Computed values

According to harmonic transition-state theory on RPBE//rev-vdW-DF2, the reaction N2H4* → 2 NH2* on Rh(111) precovered with 1.3 hfac per nm² (1.57 nm² cell, hfac: hexafluoroacetylacetonate) has a log10(kf/s⁻¹) at 200 °C of 8.6, a log10(kf/s⁻¹) at 300 °C of 9.5, a log10(kf/s⁻¹) at 400 °C of 10.2 and a log10(k_rev/s⁻¹) at 300 °C, per site at unit coverages of 0.6.
According to harmonic transition-state theory on rev-vdW-DF2, the reaction H2* → 2 H* on Mo(110) precovered with 1.7 PhMe per nm² (1.75 nm² cell) (remark: this method missed its lab check on clean surfaces' barriers; the search may have missed a lower arrangement of the layer) has a log10(kf/s⁻¹) at 200 °C of 13.0, a log10(kf/s⁻¹) at 300 °C of 13.1, a log10(kf/s⁻¹) at 400 °C of 13.1, a log10(k_rev/s⁻¹) at 300 °C, per site at unit coverages of 4.0 and a common logarithm of the reaction probability per surface collision from the gas phase at 300 °C, layer blocking not included of 0.0.